DFT results

Calculations on Al₃Ga₂P₃As₂ (R3m, rhombohedral) ((0001) in-plane biaxial strain of +0.75%) with DFT (PBE) yield an effective mass of electrons of 0.12 m_0.
With rev-vdW-DF2, we obtain for Pb₂Sn₂SeTe₃ (Pm, monoclinic) an effective mass of electrons of 0.19 m_0.
With DFT (PBE), we obtain for Zr₂SrCaO₆ (Cmmm, orthorhombic) an effective mass of electrons of 0.55 m_0.
Calculations on SnSiGe2O8 (Imm2) with DFT (PBEsol) yield an effective mass of electrons of 0.25 m_0.
With DFT (PBEsol), we obtain for LaYTaNbO8 (P2) (+0.75% biaxial strain in the (001) plane) an effective mass of electrons of 2.45 m_0.
Calculations on NbScPb₂O₆ (Pmm2, orthorhombic) with DFT (PBE) (remark: doubtful) yield an effective mass of electrons of 0.81 m_0.
Calculations on defect chalcopyrite HgGa2Se4 (I-4) (-3% biaxial strain in the (110) plane) with GLLB-SC yield an effective mass of electrons of 0.14 m_0.
Calculations on Tl₃AsSe₃ (R3m, rhombohedral) (in the unit cell of Tl₃AsS₃) with rSCAN yield an effective mass of electrons of 0.27 m_0.
With PBE+D3(BJ), we obtain for AlGa₇P₃As₅ (Cm, monoclinic) an effective mass of electrons of 0.06 m_0.
With DFT (PBE), we obtain for Cu₂AgBr₃ (Cmcm, orthorhombic) an effective mass of electrons of 0.30 m_0.
Calculations on LiGeNbO₅ (Pnma, orthorhombic) with DFT (PBE) (remark: doubtful) yield an effective mass of electrons of 1.87 m_0.
With PBE+D3, we obtain for GeSi4C5 (P3m1) (+1% biaxial strain in the (0001) plane) an effective mass of electrons of 0.34 m_0.
With DFT (PBE), we obtain for GeSn₂N₄ (P2₁/m, monoclinic) an effective mass of electrons of 0.16 m_0.
Calculations on ZnMgSi₂O₆ (R3, rhombohedral) with DFT (PBEsol) yield an effective mass of electrons of 0.38 m_0.
Calculations on matlockite (PbFCl) (P4/nmm) (at 2 GPa) with DFT (PBEsol) yield an effective mass of electrons of 0.40 m_0.
Calculations on TiZrBa₂O₆ (P4/mmm, tetragonal) (at 4 GPa) with DFT (PBEsol) (remark: doubtful) yield an effective mass of electrons of 0.65 m_0.
Calculations on GeCSi₂O₈ (P3, trigonal) with DFT (PBE) yield an effective mass of electrons of 0.82 m_0.
Calculations on SbB5N6 (Cm) with DFT-LDA yield an effective mass of electrons of 1.06 m_0.
Calculations on Ruddlesden-Popper MgRb₂F₄ (in the unit cell of Rb₂MnF₄) with DFT (PBE) yield an effective mass of electrons of 0.50 m_0.
Calculations on GaS (R3̄m, rhombohedral) with DFT-LDA yield an effective mass of electrons of 0.47 m_0.
With DFT-LDA, we obtain for In4Al2P3Sb3 (Cm) (remark: doubtful: the gap is so narrow that the bands may be inverted) an effective mass of electrons of 0.05 m_0.
With WC, we obtain for LaYAl2O6 (P4/mmm) (at 20 GPa) an effective mass of electrons of 0.46 m_0.
With GFN1-xTB (tight binding), we obtain for HfSi₅N₈ (Pm, monoclinic) (remark: doubtful) an effective mass of electrons of 6.02 m_0.
Calculations on SnGeS₂ (Pmn2₁, orthorhombic) with TPSS yield an effective mass of electrons of 0.37 m_0.